At the r2SCAN+rVV10 level, a free-standing (011) film of 8 cation layers cut from polar orthorhombic (Pca21) ZrO2 (polar axis c, with 3 × (O replaced by NH) on each face per 38 Å² cell) (remark: not checked against measurements; it may have no barrier to the lower form; only metastable) shows a percent change in the distance between cation planes 1 and 2 with respect to the bulk (counting from the positively polarized surface) of -15.6 %, a percent change in the distance between cation planes 2 and 3 with respect to the bulk (counting from the positively polarized surface) of 4.8 %, a percent change in the distance between cation planes 3 and 4 with respect to the bulk (counting from the positively polarized surface) of 4.6 %, a percent change in the distance between cation planes 4 and 5 with respect to the bulk (counting from the positively polarized surface) of -1.5 %, a percent change in the distance between cation planes 5 and 6 with respect to the bulk (counting from the positively polarized surface) of -1.8 % and a percent change in the distance between cation planes 6 and 7 with respect to the bulk (counting from the positively polarized surface) of 5.9 %.

At the r2SCAN+rVV10 level, a substrate-free Hf0.5Zr0.5O2 film with a thickness of 8 cation layers, cut parallel to the (110) plane of the polar Pca21 crystal (polar axis [001], Hf planes alternating with Zr planes, NH-for-O substitution at a coverage of 1 per 37 Å² on each surface) (remark: not checked against measurements) shows a Δd_1,2/d_bulk (cation layers counted from the surface, average of both surfaces) of -15.6 %, a Δd_2,3/d_bulk (cation layers counted from the surface, average of both surfaces) of 7.0 %, a Δd_3,4/d_bulk (cation layers counted from the surface, average of both surfaces) of -5.0 % and a Δd_4,5/d_bulk (cation layers counted from the surface, average of both surfaces) of 2.9 %.

At the r2SCAN+rVV10 level, a substrate-free HfO2 film with a thickness of 12 cation layers, cut parallel to the (011) plane of the polar Pca21 crystal (bulk P ∥ c, clean slab) (remark: this method missed its lab check; it may have no barrier to the lower form; only metastable) shows a percent change in the distance between cation planes 1 and 2 with respect to the bulk (counting from the positively polarized surface) of -5.9 %, a percent change in the distance between cation planes 2 and 3 with respect to the bulk (counting from the positively polarized surface) of 10.4 %, a percent change in the distance between cation planes 3 and 4 with respect to the bulk (counting from the positively polarized surface) of -14.6 %, a percent change in the distance between cation planes 4 and 5 with respect to the bulk (counting from the positively polarized surface) of 7.8 %, a percent change in the distance between cation planes 5 and 6 with respect to the bulk (counting from the positively polarized surface) of -1.7 % and a percent change in the distance between cation planes 6 and 7 with respect to the bulk (counting from the positively polarized surface) of 2.6 %.

At the r2SCAN+rVV10 level, a free-standing (111) film of 2 cation layers cut from cubic (fluorite, Fm-3m) CeO2 (bare) (remark: this method missed its lab check) shows a Δd_1,2/d_bulk (cation layers counted from the surface, average of both surfaces) of -1.3 %.

At the r2SCAN+rVV10 level, a free-standing (110) film of 7 cation layers cut from zinc blende (F-43m) GaN (indexed with a = 4.5 Å, b = 4.5 Å, c = 4.5 Å, no adsorbates) (remark: this method missed its lab check) shows a Δd_1,2/d_bulk (cation layers counted from the surface, average of both surfaces) of -15.7 %, a Δd_2,3/d_bulk (cation layers counted from the surface, average of both surfaces) of 3.7 % and a Δd_3,4/d_bulk (cation layers counted from the surface, average of both surfaces) of -0.9 %.